Computed values

| crystal | symmetry | theory | formation energy [eV per atom] |
|---|---|---|---|
| NaSbTe2 | P4mm | BEEF-vdW | -0.43 |